crystal; space group; system; functional; remark; result; experimental value
MgPtAgGa; F4̄3m; In_Mg, 1 in 8; PBEsol; -; DOS within ~0.4 eV of EF 0.321 states/eV per atom; -
Pd6Sb2P; P31m; neutral Sb-on-Pd antisite (12-fold site), 27-atom cell; PBEsol; -; DOS within ~0.4 eV of EF 0.423 states/eV per atom; -
HgCdSeTe; R3m; neutral Vac_Te, 28-atom cell; HSE06; -; "calculated largest gap near EF 1.261 eV; calculated highest occupied to lowest unoccupied eigenvalue gap 1.261 eV"; -
LiBaAs; P6̄m2; Sr_Ba, 1 in 8; r2SCAN; -; "unit-cell edge length a 4.512 Å; unit-cell edge length c 4.566 Å; average distance from the impurity site to the 12 nearest atoms 3.432 Å; relative change in volume per atom -1.334 %"; -
magnesium orthovanadate (Mg₃V₂O₈); R3̄m; Sn_V, 1 in 4; HSE06; -; "calculated largest gap near EF 3.649 eV; calculated highest occupied to lowest unoccupied eigenvalue gap 0.000 eV; total magnetization of the cell 1 μ_B; largest on-site spin moment 0.289 μ_B"; undoped Mg3V2O8 (Cmce): optical gap 3.85 eV (fundamental absorption boundary, optical absorption)
MgCd₃Hg₃S₇; P1; Al_Cd (site 1 of 3), 1 in 6; r2SCAN; -; "unit-cell edge length a 4.149 Å; unit-cell edge length b 9.271 Å; unit-cell edge length c 10.10 Å; average distance from the impurity site to the 4 nearest atoms 2.293 Å; relative change in volume per atom -0.684 %"; -
Pb₂HfTiO₆; Cm; neutral Vac_O (site 2 of 4), 30-atom cell; HSE06; -; calculated highest occupied to lowest unoccupied eigenvalue gap 1.637 eV; -
FeCoGa; I4mm; -; MACE-MPA-0 (machine-learned potential); -; ΔHf -0.13 eV/atom; -
Ti₃Si; Cmcm; As_Si, 1 in 8; r2SCAN; doubtful: the cells may differ in a second way, such as a distortion that only some of them made, so their differences needn't come from the stated change; "unit-cell edge length a 6.045 Å; unit-cell edge length b 9.140 Å; unit-cell edge length c 4.501 Å; average distance from the impurity site to the 12 nearest atoms 2.824 Å; relative change in volume per atom 0.613 %"; -
Ti₃WAl₂; P4/mmm; neutral Vac_W, 24-atom cell; HSE06; -; DOS within ~0.4 eV of EF 0.511 states/eV per atom; -
TiPtNiZn; I4̄m2; -; HSE06; doubtful: the average over energy may be far from the value at the Fermi level itself, and can even change the other way; DOS within ~0.4 eV of EF 0.231 states/eV per atom; -
(112̄0)-oriented Ti₂PtAgAl₂ surface; P6̄m2; 8.8 Å film; MVS; -; work function Φ 4.70 eV; -
Be₂Ge₂PAs₃; C2; -; PBEsol; -; "calculated largest gap near EF 0.546 eV; calculated highest occupied to lowest unoccupied eigenvalue gap 0.546 eV"; -
karelianite (vanadium sesquioxide); -; Pt_V, 1 in 16; HSE06; -; "DOS within ~0.4 eV of EF 0.214 states/eV per atom; spin polarization near EF 61.90 %; total magnetization of the cell 27 μ_B; largest on-site spin moment 1.657 μ_B"; -
(100)-oriented YCuBC surface; P4/nmm; 5.3 Å film; LDA; -; work function Φ 3.98 eV; -
NbW₂SnS₈; P3m1; Cr_W (site 2 of 2), 1 in 6; r2SCAN; doubtful: the cells may be in different spin or electronic states, so their differences needn't come from the stated change; "DOS within ~0.4 eV of EF 0.162 states/eV per atom; total magnetization of the cell 2.448 μ_B"; -